Simulation summary

[WC] Co2Ta (Fd-3m): Fermi-level density of states = 1.580 states/eV per atom, DOS spin polarization near E_F = -9.10 %, largest local magnetic moment (spin contribution) = 0.169 μ_B
[DFT (PBEsol)] Zr2Se3Te, freestanding sheet, in the unit cell of W2Se3Te: Fermi-level density of states = 0.594 states/eV per atom